Simulation summary

Crystal  Space group  Theory  Result
AsBSi2  I-42d, no. 122  DFT-r2SCAN  rms displacement along one axis at 0 K (Si) 0.045 Å; rms displacement along one axis at 0 K (B) 0.055 Å; rms displacement along one axis at 0 K (As) 0.036 Å
ORb6Te2  P-3m1, no. 164  r²SCAN+rVV10  rms displacement along one axis at 0 K (Rb) 0.057 Å; rms displacement along one axis at 0 K (O) 0.071 Å; rms displacement along one axis at 0 K (Te) 0.047 Å
GeSiSn2  I-42d, no. 122  DFT-r2SCAN  rms displacement along one axis at 0 K (Sn) 0.039 Å; rms displacement along one axis at 0 K (Ge) 0.042 Å; rms displacement along one axis at 0 K (Si) 0.051 Å
B2FeGeO6  P-1, no. 2  r²SCAN+U  rms displacement along one axis at 0 K (Fe) 0.041 Å; rms displacement along one axis at 0 K (Ge) 0.033 Å; rms displacement along one axis at 0 K (B) 0.050 Å; rms displacement along one axis at 0 K (O) 0.051 Å
B6CdHfO18Sr6  R-3, no. 148  DFT-r2SCAN  rms displacement along one axis at 0 K (Sr) 0.042 Å; rms displacement along one axis at 0 K (Cd) 0.038 Å; rms displacement along one axis at 0 K (Hf) 0.029 Å; rms displacement along one axis at 0 K (B) 0.053 Å; rms displacement along one axis at 0 K (O) 0.060 Å
Au2Se  P4/nmm, no. 129  r²SCAN+rVV10  rms displacement along one axis at 0 K (Au) 0.040 Å; rms displacement along one axis at 0 K (Se) 0.044 Å
tetragonal ClLaO  -  DFT-r2SCAN  rms displacement along one axis at 0 K (La) 0.033 Å; rms displacement along one axis at 0 K (O) 0.057 Å; rms displacement along one axis at 0 K (Cl) 0.058 Å
O8Sn3Zn2  C2/m, no. 12  DFT-r2SCAN  rms displacement along one axis at 0 K (Zn) 0.041 Å; rms displacement along one axis at 0 K (Sn) 0.032 Å; rms displacement along one axis at 0 K (O) 0.053 Å
TlTeF5  Pnma  r²SCAN+rVV10  rms displacement along one axis at 0 K (Tl) 0.045 Å; rms displacement along one axis at 0 K (Te) 0.041 Å; rms displacement along one axis at 0 K (F) 0.076 Å
Nb3SBr7  P3m1  r²SCAN+rVV10  rms displacement along one axis at 0 K (Nb) 0.036 Å; rms displacement along one axis at 0 K (S) 0.047 Å; rms displacement along one axis at 0 K (Br) 0.044 Å
Fe2(SO4)3  R-3  r²SCAN+U  rms displacement along one axis at 0 K (Fe) 0.041 Å; rms displacement along one axis at 0 K (S) 0.041 Å; rms displacement along one axis at 0 K (O) 0.063 Å
CrInLa3S7  P1, no. 1  DFT-r2SCAN  rms displacement along one axis at 0 K (La) 0.039 Å; rms displacement along one axis at 0 K (In) 0.041 Å; rms displacement along one axis at 0 K (Cr) 0.050 Å; rms displacement along one axis at 0 K (S) 0.054 Å
MnB2S4O16  P21/c  r²SCAN+U  rms displacement along one axis at 0 K (Mn) 0.048 Å; rms displacement along one axis at 0 K (B) 0.054 Å; rms displacement along one axis at 0 K (S) 0.044 Å; rms displacement along one axis at 0 K (O) 0.065 Å
Mn3AlC  Pm-3m  DFT-r2SCAN  rms displacement along one axis at 0 K (Mn) 0.043 Å; rms displacement along one axis at 0 K (Al) 0.053 Å; rms displacement along one axis at 0 K (C) 0.052 Å
Cl4CoNa2  Pnma, no. 62  r²SCAN+U  rms displacement along one axis at 0 K (Na) 0.078 Å; rms displacement along one axis at 0 K (Co) 0.054 Å; rms displacement along one axis at 0 K (Cl) 0.067 Å
O7Rb6Si2  P21/c, no. 14  DFT-r2SCAN  rms displacement along one axis at 0 K (Rb) 0.050 Å; rms displacement along one axis at 0 K (Si) 0.045 Å; rms displacement along one axis at 0 K (O) 0.068 Å